## monolayer GeSe in the SnS structure, at +4% strain along the zigzag axis with the other axis held, uniform polarization reversal at fixed lattice, s is the path length over all atoms
r2SCAN+rVV10 results
remark: not checked against measurements
metal polar displacement (armchair, s = 0.2 Å): 0.51 Å
metal polar displacement (armchair, s = 0.39 Å): 0.39 Å
metal polar displacement (armchair, s = 0.64 Å): 0.22 Å
metal polar displacement (armchair, s = 0.94 Å): 0.05 Å
metal polar displacement (armchair, s = 1.17 Å): 0.00 Å